Computed values

1. GaInAl4Y2N8 (C2/m, no. 12): LDA (remark: doubtful: it includes the strain energy of another functional's geometry) mixing enthalpy with respect to P2/m YAl2InN4 and P2/m YAl2GaN4 6.150 meV atom⁻¹